DFT results

aqueous [Hg(C3H4N2)(OH)(H2O)2]⁺, seesaw, singlet, ligand bound by 1 ring N, protonated at ring N; ligand, in any protonation state: pyrazole | B3LYP-D4/C-PCM with 12 explicit outer waters (remark: a structure keeps a stray imaginary mode) | mean bond length from Hg to the ligand's ring N: 2.074 Å | mean bond length from Hg to hydroxide: 2.013 Å | mean bond length from Hg to water: 2.741 Å | number of hydrogen bonds donated to the outer waters: 5 | number of hydrogen bonds accepted from the outer waters: 2